Ti4CO (P-3m1) by r2SCAN → computed E_gap 0.00 eV
KNO₂ (P2₁/c, no. 14) by r2SCAN → computed E_gap 2.95 eV
Fe₆Ni₅Rh (Cmmm, no. 65) by r2SCAN → computed E_gap 0.00 eV
Cs₃(CO₃)Cl (R-3c, no. 167) by HSE06 → computed E_gap 5.11 eV